Computed values

Formula	Space group	Functional	Magnetic moment [μ_B/atom]
RbNiWCl6	Pmma	r²SCAN+U+rVV10	0.6
monoclinic manganese cobalt germanide MnCoGe2	P21	r²SCAN	0.0